r²SCAN+rVV10 run on Si-P-Ca-O glass (cation ratio Si:P:Ca = 71:18:11) (remark: a learned potential made the glass) finished: mean Born effective charge (BEC) on calcium atoms = 2.36 e, mean Born effective charge (BEC) on oxygen atoms = -1.60 e, mean Born effective charge (BEC) on phosphorus atoms = 3.39 e, mean Born effective charge (BEC) on silicon atoms = 3.26 e
r²SCAN+rVV10 run on Zr-Zn-O glass (cation ratio Zr:Zn = 72:28) (remark: a learned potential made the glass) finished: mean Born effective charge (BEC) on oxygen atoms = -2.49 e, mean Born effective charge (BEC) on zinc atoms = 2.23 e, mean Born effective charge (BEC) on zirconium atoms = 5.08 e
r²SCAN+rVV10 run on Hf-Y-Zr-Al-O glass (cation ratio Hf:Y:Zr:Al = 31:29:26:14) (remark: a learned potential made the glass) finished: mean Born effective charge (BEC) on aluminum atoms = 2.95 e, mean Born effective charge (BEC) on hafnium atoms = 4.84 e, mean Born effective charge (BEC) on oxygen atoms = -2.41 e, mean Born effective charge (BEC) on yttrium atoms = 3.85 e, mean Born effective charge (BEC) on zirconium atoms = 4.90 e
r²SCAN+rVV10 run on amorphous B53Si41P6 oxide (remark: a learned potential made the glass; the cells have voids) finished: mean Born effective charge (BEC) on boron atoms = 2.27 e, mean Born effective charge (BEC) on oxygen atoms = -1.56 e, mean Born effective charge (BEC) on phosphorus atoms = 3.35 e, mean Born effective charge (BEC) on silicon atoms = 3.28 e
r²SCAN+rVV10 run on arsenic-tellurium-selenium glass (26 at.% As, 40 at.% Te and 34 at.% Se) (remark: a learned potential made the glass) finished: mean Born effective charge (BEC) on arsenic atoms = 1.75 e, mean Born effective charge (BEC) on selenium atoms = -1.43 e, mean Born effective charge (BEC) on tellurium atoms = 0.07 e
r²SCAN+rVV10 run on Bi-Ta-Zr-O glass (cation ratio Bi:Ta:Zr = 39:37:24) (remark: a learned potential made the glass) finished: mean Born effective charge (BEC) on bismuth atoms = 4.37 e, mean Born effective charge (BEC) on oxygen atoms = -2.62 e, mean Born effective charge (BEC) on tantalum atoms = 5.93 e, mean Born effective charge (BEC) on zirconium atoms = 5.35 e
r²SCAN+rVV10 run on (Al0.72La0.28)2O3 glass (remark: a learned potential made the glass) finished: mean Born effective charge (BEC) on aluminum atoms = 2.72 e, mean Born effective charge (BEC) on lanthanum atoms = 3.96 e, mean Born effective charge (BEC) on oxygen atoms = -2.04 e
r²SCAN+rVV10 run on La-Al-Ti-O glass (cation ratio La:Al:Ti = 53:31:16) (remark: a learned potential made the glass) finished: mean Born effective charge (BEC) on aluminum atoms = 2.72 e, mean Born effective charge (BEC) on lanthanum atoms = 4.07 e, mean Born effective charge (BEC) on oxygen atoms = -2.32 e, mean Born effective charge (BEC) on titanium atoms = 4.02 e
r²SCAN+rVV10 run on Si-B-P-O glass (cation ratio Si:B:P = 71:24:5) (remark: a learned potential made the glass; the cells have voids) finished: mean Born effective charge (BEC) on boron atoms = 2.26 e, mean Born effective charge (BEC) on oxygen atoms = -1.56 e, mean Born effective charge (BEC) on phosphorus atoms = 3.33 e, mean Born effective charge (BEC) on silicon atoms = 3.19 e
r²SCAN+rVV10 run on Si0.538C0.253N0.209:H glass (9 at.% H, density 2.643 g/cm³) (remark: a learned potential made the glass) finished: mean Born effective charge (BEC) on carbon atoms = -2.60 e, mean Born effective charge (BEC) on hydrogen atoms = -0.43 e, mean Born effective charge (BEC) on nitrogen atoms = -2.98 e, mean Born effective charge (BEC) on silicon atoms = 2.46 e
r²SCAN+rVV10 run on Ta-Ti-O glass (cation ratio Ta:Ti = 74:26) (remark: a learned potential made the glass) finished: mean Born effective charge (BEC) on oxygen atoms = -2.57 e, mean Born effective charge (BEC) on tantalum atoms = 6.35 e, mean Born effective charge (BEC) on titanium atoms = 5.25 e
r²SCAN+rVV10 run on amorphous Al89Ba11 oxynitride with 43% N (remark: a learned potential made the glass) finished: mean Born effective charge (BEC) on aluminum atoms = 2.58 e, mean Born effective charge (BEC) on barium atoms = 2.72 e, mean Born effective charge (BEC) on nitrogen atoms = -2.35 e, mean Born effective charge (BEC) on oxygen atoms = -2.06 e
r²SCAN+rVV10 run on germanium-antimony-tellurium-selenium glass (22 at.% Ge, 22 at.% Sb, 32 at.% Te and 24 at.% Se) (remark: a learned potential made the glass) finished: mean Born effective charge (BEC) on germanium atoms = 2.25 e, mean Born effective charge (BEC) on antimony atoms = 2.81 e, mean Born effective charge (BEC) on selenium atoms = -2.16 e, mean Born effective charge (BEC) on tellurium atoms = -1.82 e
r²SCAN+rVV10 run on germanium-antimony-selenium glass (12 at.% Ge, 19 at.% Sb and 69 at.% Se) (remark: a learned potential made the glass) finished: mean Born effective charge (BEC) on germanium atoms = 2.56 e, mean Born effective charge (BEC) on antimony atoms = 2.97 e, mean Born effective charge (BEC) on selenium atoms = -1.26 e
r²SCAN+rVV10 run on (Si0.92Zr0.08)O2 glass (remark: a learned potential made the glass) finished: mean Born effective charge (BEC) on oxygen atoms = -1.66 e, mean Born effective charge (BEC) on silicon atoms = 3.26 e, mean Born effective charge (BEC) on zirconium atoms = 4.12 e
r²SCAN+rVV10 run on Ta-Si-Al-Ti-O glass (cation ratio Ta:Si:Al:Ti = 53:21:13:13) (remark: a learned potential made the glass) finished: mean Born effective charge (BEC) on aluminum atoms = 3.25 e, mean Born effective charge (BEC) on oxygen atoms = -2.21 e, mean Born effective charge (BEC) on silicon atoms = 3.82 e, mean Born effective charge (BEC) on tantalum atoms = 5.71 e, mean Born effective charge (BEC) on titanium atoms = 4.52 e
r²SCAN+rVV10 run on Si-Al-Y-O glass (cation ratio Si:Al:Y = 48:32:20) (remark: a learned potential made the glass) finished: mean Born effective charge (BEC) on aluminum atoms = 2.73 e, mean Born effective charge (BEC) on oxygen atoms = -1.79 e, mean Born effective charge (BEC) on silicon atoms = 3.17 e, mean Born effective charge (BEC) on yttrium atoms = 3.58 e
r²SCAN+rVV10 run on Al-doped HfO2 glass (7 cation % Al) (remark: a learned potential made the glass) finished: mean Born effective charge (BEC) on aluminum atoms = 3.22 e, mean Born effective charge (BEC) on hafnium atoms = 4.98 e, mean Born effective charge (BEC) on oxygen atoms = -2.47 e
r²SCAN+rVV10 run on Si-Al-B-O glass (cation ratio Si:Al:B = 56:30:14) (remark: a learned potential made the glass) finished: mean Born effective charge (BEC) on aluminum atoms = 2.66 e, mean Born effective charge (BEC) on boron atoms = 2.22 e, mean Born effective charge (BEC) on oxygen atoms = -1.63 e, mean Born effective charge (BEC) on silicon atoms = 3.19 e
r²SCAN+rVV10 run on amorphous Zn69Hf26Si5 oxide (remark: a learned potential made the glass) finished: mean Born effective charge (BEC) on hafnium atoms = 4.80 e, mean Born effective charge (BEC) on oxygen atoms = -2.19 e, mean Born effective charge (BEC) on silicon atoms = 3.33 e, mean Born effective charge (BEC) on zinc atoms = 2.12 e
r²SCAN+rVV10 run on amorphous Si94Y6 oxynitride with 35% N (remark: a learned potential made the glass) finished: mean Born effective charge (BEC) on nitrogen atoms = -2.15 e, mean Born effective charge (BEC) on oxygen atoms = -1.81 e, mean Born effective charge (BEC) on silicon atoms = 3.21 e, mean Born effective charge (BEC) on yttrium atoms = 3.53 e
r²SCAN+rVV10 run on amorphous Zn78In22 oxide (remark: a learned potential made the glass) finished: mean Born effective charge (BEC) on indium atoms = 3.14 e, mean Born effective charge (BEC) on oxygen atoms = -2.09 e, mean Born effective charge (BEC) on zinc atoms = 2.09 e
r²SCAN+rVV10 run on amorphous Ti63Nb24La13 oxide (remark: a learned potential made the glass) finished: mean Born effective charge (BEC) on lanthanum atoms = 4.61 e, mean Born effective charge (BEC) on niobium atoms = 6.13 e, mean Born effective charge (BEC) on oxygen atoms = -2.59 e, mean Born effective charge (BEC) on titanium atoms = 5.12 e
r²SCAN+rVV10 run on amorphous Al65Si19B16 oxynitride with 38% N (remark: a learned potential made the glass) finished: mean Born effective charge (BEC) on aluminum atoms = 2.75 e, mean Born effective charge (BEC) on boron atoms = 2.06 e, mean Born effective charge (BEC) on nitrogen atoms = -2.22 e, mean Born effective charge (BEC) on oxygen atoms = -1.92 e, mean Born effective charge (BEC) on silicon atoms = 3.16 e